Formula	Space group	Case	Method	Remark	Result
HfSiO4	I41/amd	Gd on Si's site	DD-RSH-CAM	a charge may not be stable; this method missed its lab check; 4f levels left out	(0/+) CTL above the VBM 2.79 eV; (0/+) CTL below the CBM 6.10 eV; (-/0) CTL above the VBM 3.00 eV; (-/0) CTL below the CBM 5.90 eV
(2×1)-reconstructed Si(100) surface with each dimer capped by one NH2 and one H and all NH2 on the same side of the row	-	gain peak (mostly the scissor of CH2 bonded to C and N) in the infrared difference spectrum (after less before, reacting groups only, field normal to the surface, 20 cm-1 line width) of the step N-H* + Hf(NEtMe)4 → N-Hf(NEtMe)3* + HNEtMe, 1.2 nm² surface cell	r2SCAN+rVV10	not checked against measurements; the product may have lower forms	infrared intensity per cell of a single line as high as the gain peak 8.8 km/mol
regular Si–N bond in the interfacial region of Si3N4 on Si(001)	-	1.8 Å into the amorphous Si3N4 from interface 1, total charge 0, reaction: among the atoms of Si-N + H2O, a step that breaks Si-N and O-H and forms Si-O and N-H	HSE06 + transition-state theory with a kT/h prefactor	one path at one site in one model; a more direct path may be much lower; more than one step, with one saddle converged; not checked against measurements	order of magnitude, log10(k/s⁻¹), of the forward rate with zero-point vibrational energy correction at 125 °C -2.9; order of magnitude, log10(k/s⁻¹), of the forward rate with zero-point vibrational energy correction at 400 °C 3.8; common logarithm of the zero-point-corrected back-reaction rate in s⁻¹ at 125 °C -6.0; common logarithm of the zero-point-corrected back-reaction rate in s⁻¹ at 400 °C 2.0
hydroxylated monoclinic HfO2(-111), with 2.3 terminal OH, 2.3 bridging OH and 2.3 H2O per nm²	-	N atom (in C6H18N3Sn; bonded to 2 C and Sn, and to Hf of the surface) of the adsorbed product of the step O-H* + Sn(NMe2)4 → O-Sn(NMe2)3* + HNMe2, coverage 0.76 per nm²	r2SCAN ΔSCF on r2SCAN+rVV10 geometries	not checked against measurements; the product may have lower forms	N 1s BE shift vs. N bonded to 2 C and Sn in Sn(NMe2)4(g) -0.35 eV; ΔBE_initial(N 1s) vs. N bonded to 2 C and Sn in Sn(NMe2)4(g) 0.83 eV; final-state component of the N 1s XPS shift relative to N with 2 C and Sn neighbors in gaseous tetrakis(dimethylamido)tin -1.18 eV
MgO	Fm-3m	B on Mg's site next to B on Mg's site, charge +2, Ci symmetry, local vibrational mode: the 4th highest of 8, shared by the defect's B and B	r2SCAN	-	kinetic energy distribution (KED) fraction for one of the two B atoms in the defect 0.38; fraction of the mode's kinetic energy on the other of the two defect B atoms 0.36; mode kinetic energy fraction on O at 1.41 Å from the defect B atom (higher value of 2 such neighbors) 0.05; proportion of the vibrational mode's kinetic energy carried by an O neighbour 1.41 Å away from the B of the defect (lesser share of 2 such neighbours) 0.05; mode kinetic energy fraction on O at 1.42 Å from the defect B atom (higher value of 2 such neighbors) 0.05; proportion of the vibrational mode's kinetic energy carried by an O neighbour 1.42 Å away from the B of the defect (lesser share of 2 such neighbours) 0.05
amorphous In-Ga-O with In:Ga = 1:1	-	O atom (bonded to 3 Ga at 1.88 to 1.94 Å), no defects, quench #5	r2SCAN with semicore states	such values missed their lab check; a learned potential made the glass	¹⁷O quadrupole coupling C_Q (eQV_zz/h) 4.66 MHz
amorphous In-Zn-O with In:Zn = 1:3	-	Zn atom (with a share of the trapped electrons; neighbours O at 1.93 and 2.05 Å; nearest metal Zn at 2.37 Å; 1.65 Å from the defect) at an O vacancy with one H 3.2 Å away (charge -1; as H on metal; the missing O was bonded to 4 Zn; the metals nearest to the vacant site are Zn at 1.5 Å, Zn at 1.6 Å, Zn at 2.0 Å, Zn at 2.7 Å and Zn at 3.2 Å)	HSE06 ΔSCF on r2SCAN geometries	not checked against measurements; a learned potential made the glass; it may ionize in a larger cell; metals trap two of the electrons, and in HSE06 such forms are almost never as stable as charge +1; without the cell's charged background, about 0.2 eV higher per unit of positive charge	Zn 2p XPS binding energy shift vs. the mean over Zn atoms in the defect-free film 0.23 eV
amorphous mixed oxide of indium, gallium and zinc in the atomic proportions 1:4:1	-	O atom (bonded to 3 Ga and 1 Zn; 3.09 Å from the defect) at an O vacancy holding one H (charge +1; as H on metal; the missing O was bonded to 2 Ga; nearest metals Ga at 1.8 Å, Ga at 2.4 Å, Zn at 2.7 Å, Ga at 2.9 Å and Zn at 3.0 Å)	LAK on r2SCAN geometries	such values missed their lab check; a learned potential made the glass; the sign means little, as η is near 1	¹⁷O quadrupole coupling C_Q (eQV_zz/h) 1.09 MHz
XeF2 adsorbed on fluorinated anatase TiO2(101), with 5.2 terminal F and 5.2 bridging F per nm²	-	associative (non-dissociative) adsorption at 0.86 nm⁻²	r2SCAN+rVV10	-	surface deformation energy 0.05 eV; ΔE_def of the adsorbate 0.01 eV; interaction energy of the deformed adsorbate and surface -0.42 eV; nonlocal vdW term of the adsorption energy -0.19 eV; adsorption-induced change in zero-point energy 0.01 eV; highest harmonic vibrational frequency of the adsorbate 547 cm-1
F-decorated V_N near the interface between Al2O3 and GaN(0001)	-	4.1 Å deep in GaN, interface 1, Ga-face (0001) GaN/Al2O3	HISS	one site in one model; the same calculation in HSE06 missed its lab check	trap energy E_T − E_V for the +2/0 transition, with respect to the GaN valence band 3.08 eV
diamond (carbon)	-	Ge–B complex (GeC–BC), most stable configuration of each charge state	HSE06	-	Ω_rel at q = 0 12.1 Å3; slope of the defect formation energy versus biaxial strain in the (001) plane (tensile positive) for charge state 0 -625 meV/%; strain derivative of the defect formation energy for uniaxial stress along [110] (tensile strain positive), charge state 0, minimum over defect orientations -350 meV/%; strain derivative of the defect formation energy for uniaxial stress along [110] (tensile strain positive), charge state 0, maximum over defect orientations -269 meV/%
Si dangling bond (backed by two N and one O) with an added OH near the Si2N2O/Si(001) interface	-	d_int = 3.4 Å (in a-Si2N2O, from interface #2)	HSE06	one site in one model; the passivant also bonds to other atoms	total spin magnetization in charge state 0 0.00 Bohr magnetons
ferroelectric LN	R3c	Ag interstitial (Ag(i))	DD-RSH-CAM	a lower state may be missing; less sure for a partly filled d or f shell; a charge may not be stable; the guest may have taken a host atom's site; this method missed its lab check	(3+/4+) CTL above the VBM 1.57 eV; (3+/4+) CTL below the CBM 4.62 eV; (2+/3+) CTL above the VBM 2.03 eV; (2+/3+) CTL below the CBM 4.16 eV; (+/2+) CTL above the VBM 2.25 eV; (+/2+) CTL below the CBM 3.94 eV
gaseous Ag4(C10H17N2)4 in the saturated vapor over solid Ag4(C10H17N2)4 (C10H17N2 has SMILES CC1(C)CC2CC(C)(C)[N-]C2=N1)	-	molecular crystal, space group Fddd, 2 formula units per primitive cell, an ordered model of a disordered crystal	rev-vdW-DF2	this method missed its lab check on differences between like compounds; melting and decomposition are ignored; this method overstates metal-organics' vapor pressures, on average over tenfold; this functional's sublimation energies depend on the pseudopotentials	mole fraction at the temperature giving a vapor pressure of 1 Torr 1
monoclinic zirconium oxide	-	Hf–Al complex (HfZr–AlZr), charge 0, spin 1/2, about C1 symmetry, nucleus: O with 3 Zr at 2.05 to 2.20 Å, 2.76 Å from the atom with the most spin	PBEsol on HSE06 geometries	a lower, rearranged state exists	Fermi contact hyperfine coupling a_iso of ¹⁷O -6.27 MHz; uniaxial hyperfine constant b of the oxygen-17 nucleus (A∥ = a + 2b) -10.6 MHz; Voronoi spin population of the atom 0.067 electrons
substitutional Ir at the W site 5.1 Å below the Si-terminated (112) surface of tetragonal WSi2	-	-	r2SCAN+rVV10 on rescaled rev-vdW-DF2 geometries	the same calculation in rev-vdW-DF2 missed its lab check on pure metals	substitutional energy of Ir at the W site (μ_Ir and μ_W from the pure solids) 0.10 eV
amorphous mixed oxide of indium, gallium and zinc in the atomic proportions 1:1:2	-	O atom (bonded to 1 In, 1 Ga and 2 Zn; 2.64 Å from the defect) at an O vacancy holding one H (charge -1; as H on metal; the missing O was bonded to 2 In and 2 Zn; nearest metals Zn at 1.7 Å, Zn at 2.0 Å, In at 2.1 Å, In at 2.1 Å and In at 3.1 Å)	r2SCAN	such values missed their lab check; a learned potential made the glass; it may ionize in a larger cell; metals trap two of the electrons, and in HSE06 such forms are almost never as stable as charge +1	¹⁷O quadrupole coupling C_Q (eQV_zz/h) -3.85 MHz; quadrupolar asymmetry 0.20
rutile stannic oxide	-	Cr substituting for Sn (CrSn), most stable configuration of each charge state	HSE06	the supercell may bias an open shell's anisotropy; not checked against measurements	strain derivative of the defect formation energy, dE_f/dε, for biaxial tension in the (001) plane, q = -1, E_F at the VBM 44 meV/%; strain derivative of the defect formation energy under uniaxial tension along [100], charge state -1, Fermi level at the VBM 9 meV/%
amorphous Ga-Zn-O with Ga:Zn = 1:5	-	O atom (bonded to 1 Ga and 2 Zn; 3.64 Å from the defect) at interstitial H (charge +1; as a hydroxyl; nearest metals Zn at 2.3 Å, Zn at 2.4 Å, Zn at 2.4 Å, Ga at 2.6 Å and Zn at 3.1 Å)	HSE06 on r2SCAN geometries	such values missed their lab check; a learned potential made the glass; includes a lasting rearrangement of the glass	¹⁷O quadrupole coupling C_Q (eQV_zz/h) 4.86 MHz
quartz (silicon dioxide)	P3221	K–C complex (K(i)–C(O)), charge -1, atom: C with 3 Si at 1.75 to 1.76 Å, part of the defect	r2SCAN	-	ground-state Bader charge of C -2.73 e
zinc-blende GaAs	F-43m	As on Ga's site next to Ga on As's site, charge -1, spin 1/2, about C3v symmetry, nucleus: Ga with 3 Ga at 2.39 Å and 1 As at 2.49 Å, part of the defect, 4.03 Å from the atom with the most spin	HSE06	this charge is never the stable one	Voronoi spin population of the atom 0.033 electrons; s-orbital spin population in the atom's PAW sphere -0.001 electrons; net p-electron spin within the atom's projector augmented-wave sphere 0.024 electrons; d-orbital spin population in the atom's PAW sphere -0.001 electrons
reaction Si2Cl6* → SiCl2SiCl3* + Cl* on Ni-terminated δ-Ni2Si(100) (axes b < a < c) precovered with 3.8 Cl per nm²	-	supercell area of 1.05 nm²	harmonic transition-state theory on rev-vdW-DF2	this method missed its lab check on clean surfaces' barriers; the layer rearranges into a higher form than its reference, and a lower one may exist; DFT didn't follow the whole path; may be too fast, as any rise to the separated fragments isn't counted	log10(k_f/s⁻¹) at 200 °C 6.2; log10(k_f/s⁻¹) at 300 °C 7.3; log10(k_f/s⁻¹) at 400 °C 8.0
additional Si adatom on Mo(110) already carrying 11.4 Si atoms/nm²	-	supercell area of 1.75 nm²	RPBE//rev-vdW-DF2	the same calculation in rev-vdW-DF2 missed its lab check on clean surfaces	ΔE_f [SiH4(g)/H2(g) reference] -0.63 eV
cubic yttrium(III) oxide	Ia-3	H–Hf complex (H(i)–Hf(Y)), charge -1, spin 1/2, on the Y site with 6 O at a mean 2.28 Å, about C1 symmetry, nucleus: O with 4 Y at 2.22 to 2.29 Å, 4.46 Å from the atom with the most spin	PBEsol on HSE06 geometries	-	Fermi contact hyperfine coupling a_iso of ¹⁷O -12.3 MHz; uniaxial hyperfine constant b of the oxygen-17 nucleus (A∥ = a + 2b) -2.87 MHz; ¹⁷O quadrupole coupling constant -0.90 MHz; Voronoi spin population of the atom 0.058 electrons
entrance-channel complex of the gas-phase HfI4 + PH3 → Hf(PH2)I3 + HI protolysis	-	singlet state	PBE0-D3(BJ)//ωB97X-D3(BJ)	not checked against measurements	ΔH_298 with respect to the isolated reactants -55.7 kJ mol⁻¹
a single Ni adatom at a B step (with a triangular microfacet) of Al(111)	-	-	PBEsol	the same calculation in r2SCAN+rVV10 missed its lab check on metal adatoms; the adatom is metastable, as it's lower once it enters or rearranges the surface	E_ads at the step foot (vs. free atom, negative = bound) -5.788 eV
GaN with Si3N4 films on its polar faces	-	Ga atom (bonded to 4 N at 1.84 to 2.03 Å; 1.8 Å from the defect's centre; 1.3 Å into the GaN from the interface at the N face (000-1) of GaN) at an N dangling bond (backed by three Ga) (charge -1; 0.8 Å into the GaN from the interface at the N face (000-1) of GaN) in a stack	HSE06	one small model of the interface	net charge on Ga from ground-state IAO population analysis 0.86 e
amorphous In-Ga oxide (In:Ga = 1:2)	-	O atom (neighbours Ga at 1.84 Å (which has 5 O), Ga at 1.90 Å (5 O), In at 2.12 Å (6 O)), defect-free, quenched sample 4, 1 eV broadening, energy scale calibrated to ZnO's measured peak	r2SCAN with half a core hole	not checked against measurements; a learned potential made the glass	O K-edge σ_abs at peak 1 of 2 1.08 Mb; oxygen K-edge photoabsorption cross section at peak 2 of 2 0.95 Mb
interstitial O atom in the vicinity of the a-Al2O3/a-InGaZnO4 interface	-	z = 5.0 Å into a-Al2O3 (z = 0 at interface 2), nearest bonded atoms 1 O at q = +2 and 3 Al at q = -2	HSE06	one site in one model; a metastable level; not converged with the cell's size; its depth differs with its charge; this method missed its lab check	vertical charge transition level above the VBM of amorphous InGaZnO4 (charge -1 → -2) 3.38 eV; energy gained by relaxing the defect in charge state -2 from the geometry of charge state -1 1.52 eV; vertical charge transition level above the VBM of amorphous InGaZnO4 (charge -2 → -1) 0.47 eV; energy gained by relaxing the defect in charge state -1 from the geometry of charge state -2 1.38 eV; mass-weighted displacement ΔQ between charge states -1 and -2 3.0 amu^½ Å
Al/W-codoped Hf0.5Zr0.5O2 in the antipolar Pbca phase, 12.5 cation% Al and 6.25 cation% W	-	σ = 0, single SQS configuration, Hf13Zr13Al4W2O64	r2SCAN+rVV10	-	mean atomic charge of Al from Bader analysis 2.59 e; mean atomic charge of Hf from Bader analysis 2.73 e; mean atomic charge of Zr from Bader analysis 2.68 e; mean atomic charge of W from Bader analysis 3.13 e; mean atomic charge of O from Bader analysis -1.36 e
slab of Pca2_1 Hf0.5Zr0.5O2(111) in contact on both sides with the (111) surface of short-circuited platinum electrodes	-	6 cation planes thick, ordered alloy, fcc Pt strained to fit the film, abrupt single-domain model, polarization counted from cubic fluorite, with 1/2 O added and 1/2 H added for each outermost cation at its top interface	TASK on r2SCAN+rVV10 geometries	not checked against measurements; an electrode reconstructed	ferroelectric modulation of the two-interface mean electron barrier (P↑ minus P↓) -0.02 eV
(In, Gd)-codoped AlN in the rocksalt structure (4.17% and 4.17% of cation sites, respectively)	-	σ = 0, single SQS configuration, Al44In2Gd2N48	HSE06 on r2SCAN+rVV10 geometries	the same calculation in r2SCAN+rVV10 missed its lab check	energy referenced to the wurtzite polymorph 386.0 meV per formula unit